Calculated properties

## tetragonal IrCu (space group P4/nmm)
r2SCAN meta-GGA results
formation energy: 0.06 eV per atom

## monoclinic C₅H₅N₅ (space group P2₁/c)
r2SCAN+rVV10 results
formation energy: 0.15 eV per atom

## triclinic C₁₂H₁₀Cl₂N₂Zn (space group P-1)
r2SCAN+rVV10 results
formation energy: -0.16 eV per atom

## tetragonal MgIrSn (space group P4/nmm)
r2SCAN meta-GGA results
formation energy: -0.39 eV per atom

## Mg6PdAu2 (space group P-3m1)
r2SCAN meta-GGA results
formation energy: -0.46 eV per atom

## trigonal Ce₂NpO₆ (space group P-3m1)
r2SCAN+U results
formation energy: -3.73 eV per atom

## trigonal Pd₂In₂Al (space group P-3m1)
r2SCAN meta-GGA results
formation energy: -0.63 eV per atom

## monoclinic Co₇NiP₄ (space group Pm)
r2SCAN meta-GGA results
formation energy: -0.43 eV per atom

## hexagonal Y₆CuSb₂ (space group P-62m)
r2SCAN+rVV10 results
formation energy: -0.71 eV per atom

## Zr5Zn3 (space group Cmmm)
r2SCAN meta-GGA results
formation energy: -0.15 eV per atom

## monoclinic Ag₂NiRhO₄ (space group P2/m)
r2SCAN+U results
formation energy: -0.82 eV per atom

## hexagonal AuZn₃ (space group P6₃/mmc)
r2SCAN meta-GGA results
formation energy: -0.16 eV per atom
experiment: AuZn3 (Pm-3n): formation enthalpy -93.8 kJ/mol (298 K)

## orthorhombic Ti₅TaFe₆ (space group Cmmm)
r2SCAN meta-GGA results
formation energy: -0.19 eV per atom

## tetragonal MnIrPtAl (space group I-4m2)
r2SCAN meta-GGA results
formation energy: -0.83 eV per atom

## monoclinic CsSrAsS₄ (space group P2₁/m)
r2SCAN+rVV10 results
formation energy: -1.24 eV per atom

## monoclinic Cs₂BaSrBr₆ (space group P2₁/c)
r2SCAN+rVV10 results
formation energy: -2.29 eV per atom

## triclinic La₃AuS₆ (space group P-1)
r2SCAN+rVV10 results
formation energy: -1.85 eV per atom

## CsCeAuS3 (space group P21/m)
r2SCAN+rVV10 results
formation energy: -1.43 eV per atom

## monoclinic AuF₅ (space group C2/c)
r2SCAN+rVV10 results
formation energy: -0.88 eV per atom

## orthorhombic NbMo₂ (space group Fmmm)
r2SCAN meta-GGA results
formation energy: -0.07 eV per atom

## Ba12Ag6Ga (space group Im-3)
r2SCAN meta-GGA results
formation energy: -0.18 eV per atom

## monoclinic FrK₅Cl₆ (space group C2/m)
r2SCAN+rVV10 results
formation energy: -2.26 eV per atom

## hexagonal ScRh₆P₄ (space group P-6)
r2SCAN meta-GGA results
formation energy: -0.95 eV per atom

## monoclinic SrSc₄Si₅O₁₇ (space group P2₁/m)
r2SCAN meta-GGA results
formation energy: -3.41 eV per atom